Calculated properties

* InAuTi4N2 [P-6m2, hexagonal], Ti_Au^{0} center, 32-site supercell: DFT (PBEsol) DOS near EF (about ±0.4 eV) 0.649 states/eV per atom
* InGa5Se5S [Cm], sheet, 2 layers: HSE06+D3 computed electronic band gap 2.4 eV
* In4Ga3P6As [R3m]: SOGGA11-X computed width of the largest electronic gap close to EF 2.792 eV, computed ε(lowest unoccupied) − ε(highest occupied) 2.792 eV
* CsMnAs [P4/nmm], Li substituting for Mn, 1 in 8: DFT-LDA (remark: doubtful: the cell's symmetry or starting geometry may have kept it from a lower structure) DOS near EF (about ±0.4 eV) 0.588 states/eV per atom, spin polarisation in the vicinity of the Fermi level 10.77 %, M_tot per cell 3.601 μ_B
* CV2 [P-3m1, trigonal], Cl_C center, 1-in-9 replacement: r2SCAN meta-GGA DOS near EF (about ±0.4 eV) 0.589 states/eV per atom
* PdSe6I2 [P-1, triclinic], ultrathin sheet, number of layers: 4: r2SCAN+D3(BJ) computed electronic band gap 0.9 eV
* SnAt2 [P6_3mc, hexagonal]: HSE06 hybrid DFT (remark: doubtful: it includes the strain energy of another functional's geometry) E_f -0.8 eV/atom
* Cd2Hg2STe3 [R3m], (11-20) surface, 11.2 Å film: Stillinger-Weber (force field) surface energy γ 0.5 J/m^2